First-principles data

HSE run on AuC2SiTa4 [P-6m2, No. 187], (11-20) face, d_slab = 7.9 Å finished: theoretical band gap = 0.00 eV
r2SCANh run on Mg2Zn4SeS4Te [Cm] finished: theoretical band gap = 2.22 eV
GGA-PBEsol run on BiCuS2 [R-3m, No. 166] finished: theoretical band gap = 0.70 eV [lab value: BiCuS2 (Pnma): band gap = 1.65 eV (approximate value)]
HSE run on F6FrNb [R-3, No. 148] finished: theoretical band gap = 7.57 eV